First-principles data

tetragonal AgBaIn₂Sn [I4mm, tetragonal] by DFT-r2SCAN -> CIE L* 81, a* 4, color parameter b* -4, CIELAB chroma 6
Rb2CuFe(CN)6 [I4/mmm] by DFT-r2SCAN -> 4p orbital population per Rb atom (occupied states) 6.0, band center ε_4p − E_VBM of occupied Rb states -10.66 eV, 3d orbital population per Cu atom (occupied states) 9.2, band center ε_3d − E_VBM of occupied Cu states -2.53 eV, 3d orbital population per Fe atom (occupied states) 6.8, band center ε_3d − E_VBM of occupied Fe states -1.50 eV